At the DFT-PBEsol level, wz-ZnO with a cation-site Mg concentration of 33.3% ((0001) film with εxx = εyy = +2% in the film plane, one Zn32Mg16O48 SQS supercell, all dipoles reversed together via the layered hexagonal structure) shows a c-axis spontaneous polarization, half the polarization change on switching of 73.4 μC cm⁻².
At the r2SCAN+rVV10 level, an unsupported (100) slab of rutile TiO2 (space group P42/mnm) containing 6 cation layers (2×2 cell, with 3 × (O replaced by 2 F) on each face per 54 Å² cell) (remark: not checked against measurements) shows an average bond length d of surface F atoms with 1 cation neighbor of 1.75 Å, an average Bader charge of surface F bonded to 1 cation of -0.58 e, an average bond length d_avg of surface F coordinated to 2 metal atoms of 1.98 Å, a mean net Bader charge of surface F coordinated to 2 metal atoms of -0.71 e, an average bond length d_avg of surface O coordinated to 2 metal atoms of 1.80 Å and a mean net Bader charge of surface O coordinated to 2 metal atoms of -1.00 e.
At the transition-state theory on r2SCAN+rVV10 level, RuO4 adsorbed on a full inhibitor layer of N,N-dimethylaniline (bound by PhNMe2 → C8H10N* + ½ H2; 1.9 per nm²), less one molecule per cell, on clean Ru(0001) (A = 1.57 nm² per cell) (remark: not checked against measurements; with estimated vibrations) shows a kB T² d ln k_des/dT for molecular desorption at 250 °C of 4.77 eV, a log₁₀ of the Arrhenius prefactor for desorption of the intact molecule, in s⁻¹, at 250 °C of 17.7, a log10 of the rate constant for non-dissociative desorption in s⁻¹ at 150 °C of -39.1, a log10 of the rate constant for non-dissociative desorption in s⁻¹ at 250 °C of -28.2 and a log10 of the rate constant for non-dissociative desorption in s⁻¹ at 350 °C of -20.8.
At the DFT-r2SCAN level, an In atom (neighbours O at 2.03, 2.12, 2.25, 2.26 and 2.59 Å; H at 1.96 Å; nearest metal Ga at 2.95 Å; 1.96 Å from the defect) at an O vacancy holding two H (charge +2; as one H on metal and a hydroxyl; the missing O was bonded to 2 In and 1 Zn; nearest metals In at 2.0 Å, In at 2.1 Å, Zn at 2.3 Å, In at 3.2 Å and Zn at 3.3 Å) in a-InGaZnO (In:Ga:Zn = 5:1:3) (remark: such values missed their lab check, which had only other elements; a learned potential made the glass) shows an indium-115 quadrupolar coupling C_Q of -288 MHz and a quadrupole asymmetry parameter η of 0.54.
According to ωB97M-V//ωB97X-D3(BJ), the gas-phase dissociative electron attachment e⁻ + TiMeCl → TiCl⁻ + CH3 (remark: not checked against measurements) has a thermochemical threshold at 0 K of 1.59 eV.
According to r2SCAN+rVV10, NaCl-type MgO with 1 Be substituted for Mg per 16 formula units ((111)-oriented film under -2% biaxial strain, space group Cm) (remark: not checked against measurements) has a Be-site ECoN of 3, a maximum displacement d_max of Be from its ideal site of 0.54 Å and a maximum displacement d_max of O from its ideal site of 0.13 Å.
At the transition-state theory on optB88-vdW//r2SCAN+rVV10 level, the reaction BuSH → C4H9* + S* + H* (in which further bonds part too; BuSH = butanethiol) on bare W(110) (1.13 nm² cell, gas at 10 Pa) (remark: r2SCAN+rVV10 missed its lab check on sticking probabilities; a lower path may exist; other bonds change too; with estimated vibrations) shows a lg(r_net / s⁻¹) per site, competing pathways excluded, T = 150 °C of 2.3, a lg(r_net / s⁻¹) per site, competing pathways excluded, T = 250 °C of 4.1, a lg(r_net / s⁻¹) per site, competing pathways excluded, T = 350 °C of 4.3 and a lg(r_net / s⁻¹) per site, competing pathways excluded, T = 450 °C of 4.2.
At the r2SCAN+rVV10 level, CF2 adsorbed on Si0.5Ge0.5(100)-(2×1), with one H on each dimer atom (coverage 0.82 per nm², intact) (remark: one random arrangement of the alloy; at best metastable, as a reacted form is lower in r2SCAN+rVV10) shows a minimum nonbonded C(ads)···Ge(surf) distance of 3.40 Å and a largest C-F bond length change upon adsorption of -0.001 Å.
According to PBE0-D3(BJ), the gas-phase reaction AlMe2Cl(py) → AlMe2Cl + pyridine (py: pyridine) (remark: this method missed its lab check) has a bond dissociation energy at 298 K (as an enthalpy) of 126.9 kJ/mol and a reaction entropy at 298 K and 1 bar of 170 J/(mol K).
According to ωB97M-V//r2SCAN+rVV10, the reaction Hf(NEtMe)4 → HfC12H32N4(H)* (in which the surface's O-H bond parts, with what it took from the surface in brackets; Hf(NEtMe)4 = tetrakis(ethylmethylamido)hafnium) at a full inhibitor layer of butylphosphonic acid (bound by BuPO3H2 + OH* → PC4H10O3* + H2O; 3.3 per nm²) on amorphous HfO2 with 6.7 OH/nm² (A = 1.19 nm² per cell) (remark: not checked against measurements; one patch of a glass that a learned potential made) has a reaction energy from the separated reactants to the adsorbed products of -0.14 eV.
At the ωB97M-V/C-PCM//B3LYP-D4 level, the aqueous cleavage of the Ge-H bond of Ge(GeH3)(OH)2-H (a cluster model of germanium) by HF2⁻ (3 further explicit waters, etchant at 1 mol/L, associative path) (remark: this method missed its lab check; ωB97M-V's barriers for Ge and SiGe are far above those from measured etch rates) shows an overall free-energy barrier ΔG‡ (25 °C, largest climb from the reactants or any earlier minimum) of 110.8 kJ/mol and a log10 of the Eyring rate constant per bond (s⁻¹) at 25 °C and 1 M etchant of -6.6.
At the DFT-r2SCAN level, a free-standing 1.06 nm diameter [010] nanowire of RhSi [Pnma] (20 atoms per repeat, as Rh10Si10, 300 K, current along the wire) (remark: not checked against measurements; partly reconstructed from the ideal cut; another spin state competes) shows a conductance in the ballistic limit of 4.92 G₀, a Sharvin conductance per unit area of 0.431 ×10¹⁵ S/m², a per-area ballistic conductance ratio (G/A)/(G/A)_bulk of 1.14 and a (σ/τ)/(σ/τ)_bulk at equal constant τ of 0.610.